bare Ru(0001), tetrakis(dimethylamido)titanium adsorbed on a full inhibitor layer of (dimethylamino)trimethylsilane (bound by SiMe3(NMe2) → SiC5H14N* + ½ H2; 1.9 per nm²), less one molecule per cell,, 1.57 nm² cell, gas at 10 Pa | transition-state theory on optB88-vdW//r2SCAN+rVV10 (remark: not checked against measurements; with estimated vibrations) | base-10 logarithm of the equilibrium fractional coverage of the intact adsorbate at 250 °C, without reactions: -3.5
methylated amorphous SiO2 with 2.8 Si-CH3/nm² and 1.4 OH/nm² (model of SiOCH), PCl3 adsorbed, 1.45 nm² surface unit cell, gas-phase pressure of 10 Pa | transition-state theory on rev-vdW-DF2//r2SCAN+rVV10 (remark: not checked against measurements; one patch of a glass that a learned potential made; the slab may have a lower form) | base-10 logarithm of the equilibrium fractional coverage of the intact adsorbate at 250 °C, without reactions: -8.3
clean (110) facet of W, MoCl5 adsorbed on a full inhibitor layer of butylamine (bound by BuNH2 → C4H10N* + ½ H2; 6.1 per nm²), less one molecule per cell,, 1.48 nm² surface unit cell, gas-phase pressure of 10 Pa | transition-state theory on rev-vdW-DF2//r2SCAN+rVV10 (remark: not checked against measurements; it binds more strongly between the inhibitors; the adsorbed precursor is ionized, so this holds only at about one per cell; with estimated vibrations) | base-10 logarithm of the equilibrium fractional coverage of the intact adsorbate at 400 °C, without reactions: -2.8
amorphous Al2O3 surface with an OH density of 7.2 nm⁻², hexafluoroacetylacetone (enol) adsorbed, 1.11 nm² surface unit cell, gas-phase pressure of 10 Pa | transition-state theory on r2SCAN+rVV10 (remark: not checked against measurements; one patch of a glass that a learned potential made; the slab has a lower form) | base-10 logarithm of the equilibrium fractional coverage of the intact adsorbate at 250 °C, without reactions: -2.1
a-Si3N4 with 4.3 NH2/nm² and 4.3 NH/nm², CF3C2H4SH adsorbed, 1.16 nm² surface unit cell, gas-phase pressure of 10 Pa | transition-state theory on rev-vdW-DF2//r2SCAN+rVV10 (remark: not checked against measurements; one patch of a glass that a learned potential made; the slab has a lower form) | base-10 logarithm of the equilibrium fractional coverage of the intact adsorbate at 250 °C, without reactions: -7.3
amorphous HfO2 surface with an OH density of 6.7 nm⁻², butanal adsorbed, 1.19 nm² surface unit cell, gas-phase pressure of 10 Pa | transition-state theory on optB88-vdW//r2SCAN+rVV10 (remark: not checked against measurements; one patch of a glass that a learned potential made) | base-10 logarithm of the equilibrium fractional coverage of the intact adsorbate at 250 °C, without reactions: -2.5
bare Mo(110), HfI4 adsorbed, 1.12 nm² cell, gas at 10 Pa | transition-state theory on r2SCAN+rVV10 | base-10 logarithm of the equilibrium fractional coverage of the intact adsorbate at 250 °C, without reactions: 0.0
clean (111) facet of Cu, tetrakis(dimethylamido)hafnium adsorbed on a full inhibitor layer of butylamine (bound by BuNH2 → C4H10N* + ½ H2; 6.1 per nm²), 1.48 nm² surface unit cell, gas-phase pressure of 10 Pa | transition-state theory on optB88-vdW//r2SCAN+rVV10 (remark: not checked against measurements; with estimated vibrations) | base-10 logarithm of the equilibrium fractional coverage of the intact adsorbate at 250 °C, without reactions: -9.8
bare TiN(100), bis(ethylcyclopentadienyl)ruthenium adsorbed on a full inhibitor layer of hexanethiol (bound by HexSH → C6H13S* + ½ H2; 5.6 per nm²), less one molecule per cell,, 1.78 nm² cell, gas at 10 Pa | transition-state theory on r2SCAN+rVV10 (remark: not checked against measurements; with estimated vibrations) | base-10 logarithm of the equilibrium fractional coverage of the intact adsorbate at 250 °C, without reactions: -8.3
amorphous Ta2O5 surface with an OH density of 4.7 nm⁻², H2O adsorbed on a full inhibitor layer of trimethoxy(propyl)silane (bound by Si(nPr)(OMe)3 + H* → SiC5H13O2* + CH4O; 1.6 per nm²), 1.27 nm² surface unit cell, gas-phase pressure of 10 Pa | transition-state theory on r2SCAN+rVV10 (remark: this method missed its lab check on layers' densities and losses; one patch of a glass that a learned potential made; the slab has a lower form) | base-10 logarithm of the equilibrium fractional coverage of the intact adsorbate at 250 °C, without reactions: -6.4